First-principles data

rev-vdW-DF2 predicts that Ga-site Zn in free-standing GaTe single layer (remark: a lower bound, as the guest's own compounds aren't counted; not checked against measurements) has a Ga-rich formation energy for charge state q = 0, with zinc supplied from its hcp metal of 0.68 eV and a Te-rich formation energy for charge state q = 0, with zinc supplied from its hcp metal of 0.11 eV. DD-r2SCAN predicts that sulfur replacing oxygen in InGaZnO4 [P2/m, monoclinic] (cation-ordered structure, O site coordinated by 1 Ga + 3 In, average distance 2.15 Å, total magnetic moment 0 μB for q = +6 and 1 μB for q = +5, metastable configuration for q = +6) (remark: it has rearranged away from the named sites; the same atoms are lower as another defect; one charge is never the lowest (negative U); an unsure charge correction; the carrier changes its orbital on the way; from an extrapolated curve; such barriers missed their lab check, and real ones can be far lower) has a classical thermal barrier for electron capture from the 1D configuration-coordinate model, starting charge state +6 of 0.02 eV, a Marcus activation energy for electron capture by the defect in charge state +6 of 0.00 eV and a Marcus hole-capture barrier, q = +5 of 0.01 eV. HISS gives the scandium-hydrogen pair (Sc(Hf)–H(i)) in monoclinic HfO2 [P2_1/c, monoclinic] (N↑ − N↓ equivalent to 1 μB at q = -1 and 0 μB at q = -2) (remark: one charge is never the lowest (negative U); the pair isn't bound at some charges; such values missed their lab check) a vertical absorption energy for exciting an electron from the defect at charge -2 to the conduction band of 4.94 eV. r2SCAN predicts that polar orthorhombic (Pca21) HfO2 with Ba on 3.12% of the cation sites and compensating vacancies on 1.56% of the O sites ((001) film at -1% biaxial strain, one quasi-random Hf31BaO63 cell, uniform polarization reversal with oxygen crossing the cation planes, through Pbcm) (remark: not checked against measurements) has an energy barrier for polarization reversal of 163.9 meV per formula unit, a ΔE between final and initial polarization states, E_final − E_initial, with dopants kept on their original sites of -0.1 meV per formula unit and a ½ΔP on switching, c-axis component of 65.2 μC cm⁻².